DFT results

r2SCAN+rVV10 run on bilayer of GaSe-type Ga2SeTe (Te-Ga-Ga-Se from the bottom) on ZrSe2 sliding from AbC AccA to AbC BaaB stacking, atomic planes listed from the bottom, A/B/C for anions, layers strained to share one in-plane unit cell (remark: not checked against measurements; rough, as the gap is nearly or fully closed) finished: change in the electrostatic potential step (vacuum above minus below) = -75.3 mV, switchable 2D polarization (half the magnitude of the change in the vertical dipole per area) = 0.333 pC/m, interlayer binding energy (in AbC AccA stacking) = 16.84 meV/Å², sliding barrier (out of AbC AccA stacking) = 25.76 meV per unit cell, sliding barrier per area (out of AbC AccA stacking) = 2.002 meV/Å², sliding barrier (out of AbC BaaB stacking) = 5.27 meV per unit cell
RPBE//rev-vdW-DF2 run on decomposition of Zr(C₂H₅)Cl₃* to ZrCl₃* + C₂H₅* on D0₂₃-structured (I4/mmm) ZrAl₃(110) with Al termination (remark: this method puts whole depositions too far uphill) finished: reaction energy (each species adsorbed separately) = 0.17 eV